crystal; space group; theory; Tc using a Morel–Anderson pseudopotential μ* of 0.10 [K]; Tc using a Morel–Anderson pseudopotential μ* of 0.16 [K]
Al4Au3AgY2; P-4m2, no. 115; PBEsol+SOC; 0.56; 0.00
Au2Sr; Imma, no. 74; r2SCAN; 0.00; 0.00
Cu4CaP2; P4_2/mnm, no. 136; r2SCAN; 0.00; 0.00
HgSb2; P-3m1, no. 164; r2SCAN; 3.1; 1.8
Sc4As2PS; P2/m, no. 10; r2SCAN; 0.00; 0.00
L12 SnNi3; -; r2SCAN; 0.00; 0.00
NiCu7; Fm-3m; r2SCAN; 0.00; 0.00
ordered Zr3In0.25Al0.75; P4/mmm, no. 123; r2SCAN; 1.4; 0.31
CaGaN; P4/nmm; r2SCAN; 0.00; 0.00
Ti7SiN8; Fm-3m, no. 225; r2SCAN; 16; 9.4
CaNiIn4; Cmcm; r2SCAN; 0.00; 0.00
Ti6Ni7Ga16; Fm-3m; r2SCAN; 0.16; 0.00
GaNi2Y2; Immm, no. 71; r2SCAN; 0.53; 0.00
Ta3ZrC4; Pm-3m, no. 221; r2SCAN; 11; 6.7
LiPtGa2; Fm-3m; r2SCAN; 1.3; 0.41
Pd2MgSc; P4/mmm, no. 123; r2SCAN; 0.00; 0.00
Ni2LiP2; I4/mmm, no. 139; r2SCAN; 0.59; 0.00
IrB; Cmcm, no. 63; r2SCAN; 0.00; 0.00
TaB; Cmcm; PBEsol+SOC; 0.00; 0.00
TiTe2; R-3m, no. 166; PBEsol+SOC; 0.95; 0.20
Pt2SnSi2; P63/mmc; PBEsol+SOC; 0.28; 0.00
LaPd; Cmcm; r2SCAN; 0.73; 0.17
In2Ba; Imma, no. 74; r2SCAN; 0.00; 0.00
NiAs-type SnPt; P6_3/mmc, no. 194; PBEsol+SOC; 0.25; 0.00